Relaxed structures from a DFT study of Al(CH3CH(CH2)CH3)3 adsorbed on Al-terminated RuAl(100) precovered with 1.9 tmm per nm²

They can include metastable forms and reference structures, such as a clean host or a free molecule. Learned potentials proposed many of the starting structures, and made any amorphous part.

A slab (Al73C24H45Ru54), relaxed in rev-vdW-DF2 with the first 72 atoms held:
196
Lattice="12.6974 0 0 0 12.6974 0 0 0 30" pbc="T T F"
Al 0 0 6
Al 4.233 0 6
Al 8.465 0 6
Al 2.116 2.116 6
Al 6.349 2.116 6
Al 10.581 2.116 6
Al 0 4.233 6
Al 4.233 4.233 6
Al 8.465 4.233 6
Al 2.116 6.349 6
Al 6.349 6.349 6
Al 10.581 6.349 6
Al 0 8.465 6
Al 4.233 8.465 6
Al 8.465 8.465 6
Al 2.116 10.581 6
Al 6.349 10.581 6
Al 10.581 10.581 6
Ru 2.116 0 7.496
Ru 6.349 0 7.496
Ru 10.581 0 7.496
Ru 0 2.116 7.496
Ru 4.233 2.116 7.496
Ru 8.465 2.116 7.496
Ru 2.116 4.233 7.496
Ru 6.349 4.233 7.496
Ru 10.581 4.233 7.496
Ru 0 6.349 7.496
Ru 4.233 6.349 7.496
Ru 8.465 6.349 7.496
Ru 2.116 8.465 7.496
Ru 6.349 8.465 7.496
Ru 10.581 8.465 7.496
Ru 0 10.581 7.496
Ru 4.233 10.581 7.496
Ru 8.465 10.581 7.496
Al 0 0 8.993
Al 4.233 0 8.993
Al 8.465 0 8.993
Al 2.116 2.116 8.993
Al 6.349 2.116 8.993
Al 10.581 2.116 8.993
Al 0 4.233 8.993
Al 4.233 4.233 8.993
Al 8.465 4.233 8.993
Al 2.116 6.349 8.993
Al 6.349 6.349 8.993
Al 10.581 6.349 8.993
Al 0 8.465 8.993
Al 4.233 8.465 8.993
Al 8.465 8.465 8.993
Al 2.116 10.581 8.993
Al 6.349 10.581 8.993
Al 10.581 10.581 8.993
Ru 2.116 0 10.489
Ru 6.349 0 10.489
Ru 10.581 0 10.489
Ru 0 2.116 10.489
Ru 4.233 2.116 10.489
Ru 8.465 2.116 10.489
Ru 2.116 4.233 10.489
Ru 6.349 4.233 10.489
Ru 10.581 4.233 10.489
Ru 0 6.349 10.489
Ru 4.233 6.349 10.489
Ru 8.465 6.349 10.489
Ru 2.116 8.465 10.489
Ru 6.349 8.465 10.489
Ru 10.581 8.465 10.489
Ru 0 10.581 10.489
Ru 4.233 10.581 10.489
Ru 8.465 10.581 10.489
Al 2.117 6.346 11.946
Al 8.48 8.461 11.946
Al 2.132 10.586 11.937
Al 4.243 0.01 11.968
Al 8.466 0.011 11.962
Al 12.692 0.026 11.972
Al 2.109 2.1 11.964
Al 6.343 2.126 11.991
Al 10.595 2.123 11.982
Al 4.26 4.236 11.982
Al 8.46 4.227 11.985
Al 12.677 4.23 12.001
Al 6.359 6.322 11.97
Al 10.584 6.338 11.972
Al 12.691 8.447 11.958
Al 4.212 8.463 11.958
Al 6.349 10.595 11.96
Al 10.554 10.583 11.961
Ru 2.117 4.2 13.435
Ru 6.317 8.46 13.437
Ru 12.665 10.58 13.432
Ru 2.095 0.007 13.485
Ru 8.464 2.126 13.523
Ru 4.209 2.156 13.54
Ru 8.448 6.335 13.508
Ru 4.276 6.356 13.513
Ru 2.089 8.472 13.465
Ru 10.627 8.487 13.521
Ru 4.283 10.557 13.521
Ru 8.439 10.587 13.496
Ru 10.615 12.674 13.534
Ru 0.032 2.099 13.6
Ru 10.626 4.231 13.593
Ru 12.693 6.375 13.557
Ru 6.35 12.656 13.574
Ru 6.306 4.285 13.658
Al 2.141 6.348 14.672
Al 8.469 8.463 14.671
Al 2.121 10.588 14.661
Al 4.204 12.688 14.742
Al 6.323 2.112 14.777
Al 10.603 2.087 14.787
Al 8.474 4.24 14.809
Al 10.569 6.382 14.781
Al 8.487 12.692 14.758
Al 2.128 2.057 14.947
Al 4.149 8.454 14.901
Al 10.513 10.57 14.917
Al 0.13 4.253 15.003
Al 4.111 4.288 15.003
Al 6.355 6.479 15.011
Al 0.04 8.573 14.992
Al 6.377 10.447 15.009
Al 0.023 12.574 14.99
C 0.836 4.284 17.049
C 3.376 4.372 17.03
C 4.255 8.497 17.04
C 0.077 9.279 17.037
C 10.655 10.549 17.046
C 0.066 11.832 17.036
C 2.175 2.212 17.077
C 2.13 3.637 17.145
C 6.346 7.181 17.056
C 5.678 8.469 17.141
C 6.396 9.729 17.052
C 12.08 10.552 17.131
H 8.751 3.284 17.244
H 6.123 2.351 17.308
H 8.105 4.939 17.288
H 3.298 5.435 17.304
H 1.136 9.315 17.332
H 3.764 9.432 17.334
H 7.454 9.67 17.348
H 1.126 11.805 17.329
H 1.283 1.679 17.425
H 3.115 1.735 17.378
H 10.645 4.771 17.449
H 0.826 5.341 17.353
H 7.393 7.197 17.387
H 3.721 7.602 17.38
H 10.149 9.629 17.367
H 10.148 11.462 17.375
H 8.289 0.752 17.482
H 0.047 3.718 17.561
H 4.203 3.893 17.571
H 5.783 6.382 17.564
H 12.25 8.472 17.571
H 5.886 10.541 17.59
H 12.232 12.63 17.578
H 5.902 0.051 17.889
C 8.624 4.171 17.905
H 9.5 6.803 18.3
C 6.078 2.144 18.404
C 10.003 4.678 18.351
C 7.931 0.399 18.467
C 6.435 0.663 18.645
H 8.167 12.024 18.554
H 5.024 2.305 18.691
H 10.761 2.675 18.802
C 9.932 6.064 18.995
H 8.524 0.926 19.24
Al 7.27 3.519 19.214
C 10.67 3.664 19.284
H 10.936 6.418 19.279
H 11.679 3.986 19.584
H 4.734 4.861 19.704
H 9.308 6.054 19.902
H 6.668 6.566 19.872
C 5.969 0.195 20.025
H 4.885 0.344 20.15
H 10.079 3.534 20.209
H 6.186 11.823 20.175
H 6.478 0.756 20.827
C 4.687 4.827 20.809
C 6.516 6.541 20.965
H 4.344 3.819 21.093
C 7.096 4.07 21.113
H 3.915 5.549 21.116
H 5.774 7.317 21.208
C 6.046 5.161 21.426
H 7.469 6.822 21.44
H 8.076 4.379 21.519
H 6.82 3.147 21.66
H 5.911 5.207 22.524

A slab (Al73C24H45Ru54), relaxed in rev-vdW-DF2 with the first 72 atoms held:
196
Lattice="12.6974 0 0 0 12.6974 0 0 0 30" pbc="T T F"
Al 0 0 6
Al 4.233 0 6
Al 8.465 0 6
Al 2.116 2.116 6
Al 6.349 2.116 6
Al 10.581 2.116 6
Al 0 4.233 6
Al 4.233 4.233 6
Al 8.465 4.233 6
Al 2.116 6.349 6
Al 6.349 6.349 6
Al 10.581 6.349 6
Al 0 8.465 6
Al 4.233 8.465 6
Al 8.465 8.465 6
Al 2.116 10.581 6
Al 6.349 10.581 6
Al 10.581 10.581 6
Ru 2.116 0 7.496
Ru 6.349 0 7.496
Ru 10.581 0 7.496
Ru 0 2.116 7.496
Ru 4.233 2.116 7.496
Ru 8.465 2.116 7.496
Ru 2.116 4.233 7.496
Ru 6.349 4.233 7.496
Ru 10.581 4.233 7.496
Ru 0 6.349 7.496
Ru 4.233 6.349 7.496
Ru 8.465 6.349 7.496
Ru 2.116 8.465 7.496
Ru 6.349 8.465 7.496
Ru 10.581 8.465 7.496
Ru 0 10.581 7.496
Ru 4.233 10.581 7.496
Ru 8.465 10.581 7.496
Al 0 0 8.993
Al 4.233 0 8.993
Al 8.465 0 8.993
Al 2.116 2.116 8.993
Al 6.349 2.116 8.993
Al 10.581 2.116 8.993
Al 0 4.233 8.993
Al 4.233 4.233 8.993
Al 8.465 4.233 8.993
Al 2.116 6.349 8.993
Al 6.349 6.349 8.993
Al 10.581 6.349 8.993
Al 0 8.465 8.993
Al 4.233 8.465 8.993
Al 8.465 8.465 8.993
Al 2.116 10.581 8.993
Al 6.349 10.581 8.993
Al 10.581 10.581 8.993
Ru 2.116 0 10.489
Ru 6.349 0 10.489
Ru 10.581 0 10.489
Ru 0 2.116 10.489
Ru 4.233 2.116 10.489
Ru 8.465 2.116 10.489
Ru 2.116 4.233 10.489
Ru 6.349 4.233 10.489
Ru 10.581 4.233 10.489
Ru 0 6.349 10.489
Ru 4.233 6.349 10.489
Ru 8.465 6.349 10.489
Ru 2.116 8.465 10.489
Ru 6.349 8.465 10.489
Ru 10.581 8.465 10.489
Ru 0 10.581 10.489
Ru 4.233 10.581 10.489
Ru 8.465 10.581 10.489
Al 8.465 4.232 11.935
Al 6.347 10.583 11.944
Al 10.587 10.581 11.948
Al 0.008 0.016 11.965
Al 4.237 0.027 11.982
Al 2.127 2.112 11.991
Al 6.321 2.126 11.975
Al 10.597 2.122 11.968
Al 0.011 4.233 11.966
Al 4.223 4.232 11.991
Al 6.32 6.338 11.973
Al 10.596 6.343 11.968
Al 2.124 6.351 11.992
Al 0.008 8.448 11.966
Al 4.236 8.438 11.98
Al 8.462 8.481 11.953
Al 2.098 10.581 11.956
Al 8.461 12.682 11.954
Ru 8.46 2.074 13.431
Ru 8.458 6.39 13.429
Ru 4.199 10.58 13.431
Ru 6.35 0.047 13.531
Ru 10.56 0.037 13.53
Ru 2.119 4.232 13.531
Ru 6.336 4.232 13.504
Ru 10.593 4.234 13.511
Ru 6.349 8.42 13.523
Ru 10.558 8.427 13.53
Ru 2.152 8.484 13.546
Ru 0.004 10.582 13.479
Ru 8.477 10.583 13.457
Ru 2.153 12.674 13.547
Ru 12.656 2.125 13.568
Ru 12.653 6.34 13.573
Ru 4.283 6.398 13.646
Ru 4.287 2.065 13.652
Al 8.463 4.233 14.629
Al 6.343 10.58 14.642
Al 12.691 8.471 14.748
Al 10.588 10.581 14.711
Al 12.692 12.692 14.75
Al 2.114 2.094 14.775
Al 4.247 4.234 14.798
Al 12.684 4.234 14.815
Al 2.113 6.369 14.781
Al 8.443 8.543 14.905
Al 2.068 10.576 14.922
Al 8.448 12.621 14.91
Al 6.489 2.147 15.024
Al 10.45 2.147 14.989
Al 6.477 6.321 15.015
Al 10.44 6.321 14.998
Al 4.28 8.592 15.017
Al 4.278 12.562 15.021
C 8.486 0.018 17.05
C 9.774 2.125 17.035
H 0.649 3.747 17.004
H 1.611 5.96 17.038
C 9.725 6.333 17.032
C 8.467 8.457 17.042
C 8.493 1.44 17.145
C 7.222 2.139 17.069
C 7.176 6.35 17.059
C 8.454 7.036 17.136
C 4.283 9.297 17.064
C 2.164 10.564 17.05
C 4.279 11.844 17.063
C 3.587 10.569 17.153
H 9.667 5.28 17.341
H 9.395 8.961 17.335
H 9.407 12.197 17.343
H 7.265 3.19 17.385
H 9.748 3.174 17.36
H 7.205 5.303 17.389
H 7.564 8.983 17.372
H 5.335 9.335 17.38
H 1.652 9.646 17.361
H 1.643 11.48 17.35
H 5.331 11.808 17.378
H 7.575 12.203 17.38
H 10.586 1.576 17.537
H 6.412 1.608 17.593
H 12.078 4.844 17.642
H 10.53 6.849 17.578
H 6.367 6.897 17.569
H 3.751 8.483 17.583
H 3.745 12.657 17.58
H 3.097 4.088 17.835
C 0.365 4.396 17.868
H 1.679 1.506 17.968
C 1.429 5.488 18.042
H 0.168 0.687 18.329
C 2.768 4.905 18.499
H 3.562 5.669 18.515
H 0.033 7.077 18.573
C 0.981 1.277 18.803
C 0.96 6.619 18.956
H 1.724 7.409 19.034
Al 0.236 3.042 19.339
H 10.203 4.326 19.344
H 2.196 12.266 19.344
H 2.691 4.496 19.524
H 3.521 1.636 19.812
C 1.706 0.418 19.855
H 10.275 1.827 20.002
H 0.753 6.249 19.973
C 10.05 4.575 20.407
H 12.651 11.919 20.369
C 2.812 1.22 20.546
H 8.963 4.63 20.573
H 10.472 5.578 20.573
C 0.732 12.516 20.871
C 10.102 2.144 21.047
H 2.39 2.063 21.124
C 12.239 3.516 21.139
H 3.385 0.597 21.25
H 9.012 2.144 21.204
C 10.704 3.527 21.308
H 12.633 4.518 21.397
H 0.226 0.603 21.455
H 1.257 11.857 21.58
H 10.542 1.379 21.704
H 12.68 2.823 21.878
H 10.472 3.796 22.357

A slab (Al73C24H45Ru54), relaxed in rev-vdW-DF2 with the first 72 atoms held:
196
Lattice="12.6974 0 0 0 12.6974 0 0 0 30" pbc="T T F"
Al 0 0 6
Al 4.233 0 6
Al 8.465 0 6
Al 2.116 2.116 6
Al 6.349 2.116 6
Al 10.581 2.116 6
Al 0 4.233 6
Al 4.233 4.233 6
Al 8.465 4.233 6
Al 2.116 6.349 6
Al 6.349 6.349 6
Al 10.581 6.349 6
Al 0 8.465 6
Al 4.233 8.465 6
Al 8.465 8.465 6
Al 2.116 10.581 6
Al 6.349 10.581 6
Al 10.581 10.581 6
Ru 2.116 0 7.496
Ru 6.349 0 7.496
Ru 10.581 0 7.496
Ru 0 2.116 7.496
Ru 4.233 2.116 7.496
Ru 8.465 2.116 7.496
Ru 2.116 4.233 7.496
Ru 6.349 4.233 7.496
Ru 10.581 4.233 7.496
Ru 0 6.349 7.496
Ru 4.233 6.349 7.496
Ru 8.465 6.349 7.496
Ru 2.116 8.465 7.496
Ru 6.349 8.465 7.496
Ru 10.581 8.465 7.496
Ru 0 10.581 7.496
Ru 4.233 10.581 7.496
Ru 8.465 10.581 7.496
Al 0 0 8.993
Al 4.233 0 8.993
Al 8.465 0 8.993
Al 2.116 2.116 8.993
Al 6.349 2.116 8.993
Al 10.581 2.116 8.993
Al 0 4.233 8.993
Al 4.233 4.233 8.993
Al 8.465 4.233 8.993
Al 2.116 6.349 8.993
Al 6.349 6.349 8.993
Al 10.581 6.349 8.993
Al 0 8.465 8.993
Al 4.233 8.465 8.993
Al 8.465 8.465 8.993
Al 2.116 10.581 8.993
Al 6.349 10.581 8.993
Al 10.581 10.581 8.993
Ru 2.116 0 10.489
Ru 6.349 0 10.489
Ru 10.581 0 10.489
Ru 0 2.116 10.489
Ru 4.233 2.116 10.489
Ru 8.465 2.116 10.489
Ru 2.116 4.233 10.489
Ru 6.349 4.233 10.489
Ru 10.581 4.233 10.489
Ru 0 6.349 10.489
Ru 4.233 6.349 10.489
Ru 8.465 6.349 10.489
Ru 2.116 8.465 10.489
Ru 6.349 8.465 10.489
Ru 10.581 8.465 10.489
Ru 0 10.581 10.489
Ru 4.233 10.581 10.489
Ru 8.465 10.581 10.489
Al 2.117 10.585 11.927
Al 0.002 0.029 11.976
Al 4.231 0.029 11.977
Al 8.465 0.009 11.954
Al 2.116 2.104 11.974
Al 6.331 2.125 11.979
Al 10.598 2.126 11.979
Al 4.249 4.231 12.004
Al 8.465 4.232 11.976
Al 12.678 4.231 12.003
Al 2.117 6.344 11.953
Al 6.343 6.34 11.97
Al 10.587 6.339 11.97
Al 0.001 8.445 11.964
Al 4.233 8.446 11.965
Al 8.465 8.457 11.954
Al 6.368 10.581 11.951
Al 10.56 10.581 11.951
Ru 4.275 10.578 13.425
Ru 12.655 10.578 13.42
Ru 2.116 0.009 13.491
Ru 8.464 2.126 13.507
Ru 2.114 4.203 13.45
Ru 8.465 6.337 13.505
Ru 2.119 8.469 13.479
Ru 6.314 8.486 13.53
Ru 10.617 8.485 13.528
Ru 8.465 10.582 13.477
Ru 6.313 12.676 13.526
Ru 10.617 12.675 13.528
Ru 0.032 2.103 13.592
Ru 4.199 2.103 13.597
Ru 6.304 4.234 13.604
Ru 10.624 4.235 13.608
Ru 4.235 6.377 13.554
Ru 12.695 6.378 13.551
Al 2.116 10.59 14.62
Al 8.465 -0.001 14.718
Al 2.115 6.359 14.713
Al 8.466 8.466 14.717
Al 6.327 2.081 14.78
Al 10.604 2.083 14.782
Al 8.462 4.227 14.794
Al 6.344 6.384 14.786
Al 10.588 6.385 14.79
Al 6.418 10.58 14.915
Al 10.514 10.576 14.916
Al 2.114 2.045 14.964
Al 0.12 4.257 15.003
Al 4.102 4.255 15.007
Al 0.044 8.582 14.981
Al 4.195 8.584 14.99
Al 0.036 12.57 14.98
Al 4.197 12.572 14.985
C 0.837 4.344 17.039
H 8.644 4.818 16.951
C 0.053 9.294 17.018
C 4.211 9.292 17.034
C 10.621 10.547 17.047
C 6.323 10.573 17.048
C 0.023 11.845 17.027
C 4.209 11.847 17.034
C 2.094 2.215 17.099
C 3.381 4.319 17.051
C 4.9 10.571 17.129
C 12.046 10.561 17.121
C 2.102 3.638 17.154
H 6.34 4.052 17.213
H 8.644 3.059 17.319
H 0.887 5.409 17.305
H 3.358 5.381 17.337
H 1.106 9.339 17.326
H 1.173 1.714 17.414
H 3.006 1.707 17.435
H 3.161 9.327 17.356
H 10.121 9.619 17.352
H 6.837 9.657 17.36
H 6.834 11.491 17.363
H 10.101 11.455 17.375
H 1.072 11.827 17.351
H 3.158 11.812 17.351
H 12.229 8.477 17.539
H 12.169 12.644 17.543
H 0.027 3.848 17.593
H 4.178 3.787 17.587
H 4.747 8.487 17.56
H 4.744 12.652 17.562
C 8.428 4.057 17.742
H 11.199 6.269 17.914
H 6.92 6.348 18.025
C 6.944 4.162 18.137
H 9.633 6.934 18.348
H 6.718 2.05 18.649
H 11.731 2.284 18.653
C 6.623 5.542 18.719
C 10.497 6.379 18.77
H 9.368 1.406 18.852
H 5.548 5.652 18.928
C 6.526 3.042 19.091
Al 9.767 4.568 19.133
H 5.453 3.106 19.331
H 0.505 6.607 19.437
H 11.332 8.235 19.509
H 12.398 0.982 19.659
C 11.945 1.984 19.698
H 7.16 5.712 19.672
H 10.001 0.04 19.798
C 9.617 1.07 19.873
C 11.151 7.209 19.886
H 7.083 3.092 20.041
H -0.001 2.683 20.097
C 12.51 6.635 20.293
H 8.681 1.043 20.452
C 10.655 1.992 20.518
C 10.142 3.433 20.721
H 12.411 5.605 20.672
H 9.243 7.765 20.794
H 0.28 7.241 21.085
C 10.214 7.339 21.091
H 9.204 3.406 21.312
H 10.865 3.979 21.353
H 10.892 1.57 21.514
H 10.026 6.354 21.555
H 10.644 7.99 21.867

A slab (Al73C24H45Ru54), relaxed in rev-vdW-DF2 with the first 72 atoms held:
196
Lattice="12.6974 0 0 0 12.6974 0 0 0 30" pbc="T T F"
Al 0 0 6
Al 4.233 0 6
Al 8.465 0 6
Al 2.116 2.116 6
Al 6.349 2.116 6
Al 10.581 2.116 6
Al 0 4.233 6
Al 4.233 4.233 6
Al 8.465 4.233 6
Al 2.116 6.349 6
Al 6.349 6.349 6
Al 10.581 6.349 6
Al 0 8.465 6
Al 4.233 8.465 6
Al 8.465 8.465 6
Al 2.116 10.581 6
Al 6.349 10.581 6
Al 10.581 10.581 6
Ru 2.116 0 7.496
Ru 6.349 0 7.496
Ru 10.581 0 7.496
Ru 0 2.116 7.496
Ru 4.233 2.116 7.496
Ru 8.465 2.116 7.496
Ru 2.116 4.233 7.496
Ru 6.349 4.233 7.496
Ru 10.581 4.233 7.496
Ru 0 6.349 7.496
Ru 4.233 6.349 7.496
Ru 8.465 6.349 7.496
Ru 2.116 8.465 7.496
Ru 6.349 8.465 7.496
Ru 10.581 8.465 7.496
Ru 0 10.581 7.496
Ru 4.233 10.581 7.496
Ru 8.465 10.581 7.496
Al 0 0 8.993
Al 4.233 0 8.993
Al 8.465 0 8.993
Al 2.116 2.116 8.993
Al 6.349 2.116 8.993
Al 10.581 2.116 8.993
Al 0 4.233 8.993
Al 4.233 4.233 8.993
Al 8.465 4.233 8.993
Al 2.116 6.349 8.993
Al 6.349 6.349 8.993
Al 10.581 6.349 8.993
Al 0 8.465 8.993
Al 4.233 8.465 8.993
Al 8.465 8.465 8.993
Al 2.116 10.581 8.993
Al 6.349 10.581 8.993
Al 10.581 10.581 8.993
Ru 2.116 0 10.489
Ru 6.349 0 10.489
Ru 10.581 0 10.489
Ru 0 2.116 10.489
Ru 4.233 2.116 10.489
Ru 8.465 2.116 10.489
Ru 2.116 4.233 10.489
Ru 6.349 4.233 10.489
Ru 10.581 4.233 10.489
Ru 0 6.349 10.489
Ru 4.233 6.349 10.489
Ru 8.465 6.349 10.489
Ru 2.116 8.465 10.489
Ru 6.349 8.465 10.489
Ru 10.581 8.465 10.489
Ru 0 10.581 10.489
Ru 4.233 10.581 10.489
Ru 8.465 10.581 10.489
Al 2.118 6.349 11.94
Al 8.465 8.465 11.935
Al 2.117 10.589 11.95
Al 4.249 0.008 11.968
Al 8.464 0.011 11.966
Al 12.681 0.008 11.966
Al 2.116 2.096 11.956
Al 6.343 2.125 11.993
Al 10.585 2.125 11.991
Al 4.262 4.233 11.98
Al 8.464 4.223 11.991
Al 12.669 4.236 11.98
Al 6.359 6.32 11.975
Al 10.568 6.32 11.973
Al 0.015 8.466 11.951
Al 4.218 8.462 11.955
Al 6.353 10.598 11.97
Al 10.575 10.597 11.969
Ru 2.12 4.2 13.423
Ru 6.308 8.46 13.43
Ru 10.622 8.461 13.43
Ru 2.115 0.004 13.483
Ru 8.466 2.121 13.527
Ru 0.017 2.152 13.546
Ru 4.28 6.346 13.525
Ru 8.466 6.337 13.501
Ru 12.65 6.358 13.512
Ru 2.117 8.479 13.455
Ru 4.272 10.558 13.536
Ru 8.464 10.591 13.51
Ru 12.658 10.559 13.533
Ru 4.21 2.151 13.556
Ru 10.626 4.283 13.649
Ru 6.355 12.655 13.576
Ru 10.573 12.655 13.57
Ru 6.299 4.283 13.651
Al 2.114 6.345 14.634
Al 8.466 8.46 14.63
Al 2.116 10.587 14.716
Al 6.332 2.113 14.781
Al 10.602 2.111 14.787
Al 8.464 4.251 14.8
Al 0.006 12.688 14.752
Al 4.221 12.689 14.756
Al 8.467 12.685 14.806
Al 2.108 2.074 14.917
Al 0.079 8.446 14.908
Al 4.155 8.441 14.909
Al 0.127 4.295 14.989
Al 4.101 4.278 15.021
Al 6.381 6.482 15.02
Al 10.556 6.483 15.02
Al 6.378 10.439 15.007
Al 10.55 10.444 15.004
C 0.85 4.377 17.012
C 4.255 8.453 17.033
C 12.687 8.487 17.038
C 6.361 9.742 17.044
C 10.563 9.746 17.041
C 2.026 2.207 17.058
C 2.087 3.632 17.141
C 3.389 4.268 17.069
C 6.375 7.189 17.057
C 10.583 7.193 17.061
C 5.677 8.46 17.136
C 11.264 8.475 17.138
H 1.057 1.726 17.26
H 0.934 5.439 17.285
H 0.493 9.418 17.324
H 3.74 9.37 17.336
H 2.888 1.641 17.429
H 8.681 2.14 17.424
H 3.394 5.317 17.4
H 7.424 7.229 17.38
H 9.537 7.219 17.394
H 3.743 7.54 17.361
H 0.516 7.588 17.378
H 7.409 9.712 17.374
H 9.514 9.704 17.363
H 11.262 2.085 17.537
H 0.003 3.916 17.541
H 4.178 3.693 17.579
H 5.842 6.378 17.576
H 11.131 6.389 17.576
H 5.818 10.546 17.564
H 11.092 10.559 17.563
H 8.592 0.521 18.163
H 11.153 0.45 18.195
H 0.879 11.912 18.336
C 8.652 1.602 18.385
C 11.203 1.517 18.492
H 3.25 11.379 18.835
H 7.725 1.89 18.908
H 2.251 9.906 18.993
C 9.899 1.903 19.224
H 9.921 2.995 19.411
C 2.438 10.908 19.413
C 1.173 11.773 19.4
Al 0.121 1.89 19.612
H 2.414 0.839 19.736
H 2.141 4.262 19.682
H 12.524 10.061 19.658
H 12.224 4.343 19.812
C 1.419 0.456 20.038
H 0.864 6.371 20.007
C 0.03 11.043 20.111
H 11.794 11.627 20.086
H 9.774 0.105 20.45
C 0.184 3.697 20.426
H 2.8 10.773 20.445
C 9.797 1.199 20.581
C 1.552 4.386 20.61
C 1.397 5.892 20.844
H 2.375 6.39 20.953
H 1.493 0.332 21.137
H 8.884 1.491 21.121
H 10.651 1.438 21.24
H 0.29 10.878 21.17
H 12.378 3.652 21.415
H 2.509 2.668 21.579
C 2.349 3.744 21.749
H 0.815 6.084 21.761
H 3.336 4.218 21.863
H 1.811 3.855 22.705

A slab (Al73C24H45Ru54), relaxed in rev-vdW-DF2 with the first 72 atoms held:
196
Lattice="12.6974 0 0 0 12.6974 0 0 0 30" pbc="T T F"
Al 0 0 6
Al 4.233 0 6
Al 8.465 0 6
Al 2.116 2.116 6
Al 6.349 2.116 6
Al 10.581 2.116 6
Al 0 4.233 6
Al 4.233 4.233 6
Al 8.465 4.233 6
Al 2.116 6.349 6
Al 6.349 6.349 6
Al 10.581 6.349 6
Al 0 8.465 6
Al 4.233 8.465 6
Al 8.465 8.465 6
Al 2.116 10.581 6
Al 6.349 10.581 6
Al 10.581 10.581 6
Ru 2.116 0 7.496
Ru 6.349 0 7.496
Ru 10.581 0 7.496
Ru 0 2.116 7.496
Ru 4.233 2.116 7.496
Ru 8.465 2.116 7.496
Ru 2.116 4.233 7.496
Ru 6.349 4.233 7.496
Ru 10.581 4.233 7.496
Ru 0 6.349 7.496
Ru 4.233 6.349 7.496
Ru 8.465 6.349 7.496
Ru 2.116 8.465 7.496
Ru 6.349 8.465 7.496
Ru 10.581 8.465 7.496
Ru 0 10.581 7.496
Ru 4.233 10.581 7.496
Ru 8.465 10.581 7.496
Al 0 0 8.993
Al 4.233 0 8.993
Al 8.465 0 8.993
Al 2.116 2.116 8.993
Al 6.349 2.116 8.993
Al 10.581 2.116 8.993
Al 0 4.233 8.993
Al 4.233 4.233 8.993
Al 8.465 4.233 8.993
Al 2.116 6.349 8.993
Al 6.349 6.349 8.993
Al 10.581 6.349 8.993
Al 0 8.465 8.993
Al 4.233 8.465 8.993
Al 8.465 8.465 8.993
Al 2.116 10.581 8.993
Al 6.349 10.581 8.993
Al 10.581 10.581 8.993
Ru 2.116 0 10.489
Ru 6.349 0 10.489
Ru 10.581 0 10.489
Ru 0 2.116 10.489
Ru 4.233 2.116 10.489
Ru 8.465 2.116 10.489
Ru 2.116 4.233 10.489
Ru 6.349 4.233 10.489
Ru 10.581 4.233 10.489
Ru 0 6.349 10.489
Ru 4.233 6.349 10.489
Ru 8.465 6.349 10.489
Ru 2.116 8.465 10.489
Ru 6.349 8.465 10.489
Ru 10.581 8.465 10.489
Ru 0 10.581 10.489
Ru 4.233 10.581 10.489
Ru 8.465 10.581 10.489
Al 8.48 0.022 11.936
Al 6.357 2.129 11.937
Al 4.221 4.237 11.95
Al 6.344 6.336 11.938
Al 4.217 8.459 11.938
Al 6.341 10.57 11.92
Al 0.019 0.009 12.032
Al 4.202 -0.001 11.956
Al 2.098 2.091 12.004
Al 10.611 2.123 11.985
Al 8.486 4.223 11.987
Al 12.693 4.22 11.984
Al 2.12 6.336 11.98
Al 10.562 6.357 11.982
Al 8.479 8.465 11.961
Al 12.672 8.478 11.99
Al 2.09 10.608 11.984
Al 10.63 10.569 11.98
Ru 8.498 10.611 13.401
Ru 4.226 2.111 13.467
Ru 8.472 2.072 13.514
Ru 2.087 4.248 13.544
Ru 6.377 4.257 13.494
Ru 12.651 6.35 13.479
Ru 4.284 6.354 13.502
Ru 8.42 6.378 13.473
Ru 2.078 8.428 13.499
Ru 6.365 8.423 13.467
Ru 4.217 10.578 13.465
Ru 6.384 12.692 13.464
Ru 10.546 12.666 13.541
Ru 0.047 2.175 13.611
Ru 10.591 4.287 13.554
Ru 10.547 8.449 13.569
Ru 12.686 10.547 13.587
Ru 2.12 0.02 13.883
Al 6.364 10.55 14.643
Al 6.346 2.13 14.701
Al 10.591 2.136 14.744
Al 4.259 4.242 14.707
Al 4.246 8.464 14.711
Al 4.364 12.682 14.748
Al 2.113 10.456 14.792
Al 12.586 0.021 14.86
Al 8.467 4.168 14.886
Al 2.18 6.349 14.875
Al 8.402 8.624 14.934
Al 2.22 2.266 14.999
Al 12.68 4.375 15.042
Al 6.41 6.344 14.994
Al 10.367 6.379 15.015
Al 12.653 8.342 15.003
Al 10.591 10.543 14.959
Al 8.441 12.63 14.97
Al 2.043 0.194 16.617
H 11.929 0.115 16.761
C 8.034 9.512 16.923
H 5.3 1.361 17.026
H 4.231 3.657 16.972
C 8.379 4.186 17.02
C 6.971 6.214 17.049
C 2.172 6.455 16.996
H 6.955 9.703 17.049
C 8.307 12.023 17.008
C 0.128 5.09 17.081
C 8.286 5.601 17.132
C 9.538 6.337 17.055
C 0.758 6.405 17.136
C 0.028 7.657 17.055
C 10.272 10.507 17.084
C 8.859 10.689 17.097
C 2.582 2.264 17.226
H 1.843 3.082 17.168
H 2.662 7.401 17.244
H 2.45 9.85 17.2
H 7.497 3.6 17.297
H 9.325 3.728 17.331
H 2.744 5.574 17.302
H 4.31 11.836 17.331
H 7.243 12.092 17.276
C 0.133 0.159 17.422
H 6.905 7.233 17.443
H 9.478 7.382 17.368
H 11.69 7.603 17.405
H 4.871 9.485 17.401
H 10.631 9.514 17.378
H 8.899 0.085 17.533
H 11.809 5.048 17.479
H 6.183 5.578 17.481
H 0.561 8.485 17.544
H 10.863 11.317 17.511
H 0.744 4.342 17.597
H 10.313 5.829 17.638
H 8.324 8.707 17.61
H 10.459 1.629 17.693
C 3.898 2.903 17.73
C 3.293 11.794 17.775
C 5.061 1.937 17.938
H 0.089 11.865 17.91
H 2.191 1.724 18.112
H 0.128 2.231 18.094
C 2.969 10.313 18.077
H 5.969 2.48 18.245
C 4.248 9.503 18.312
C 12.469 1.255 18.462
H 4.038 8.461 18.603
H 4.831 1.209 18.73
C 10.957 1.402 18.653
H 3.401 12.316 18.746
C 3.657 3.665 19.043
H 2.812 4.364 18.971
H 10.513 0.477 19.055
H 4.849 9.965 19.113
H 1.077 10.678 19.139
H 10.721 2.223 19.349
H 4.551 4.236 19.343
C 2.035 10.16 19.281
H 1.819 9.1 19.482
H 1.514 0.815 19.745
C 0.427 0.974 19.817
H 3.429 2.951 19.852
H 2.512 10.585 20.18
H -0.001 0.061 20.262
H 0.254 1.806 20.518
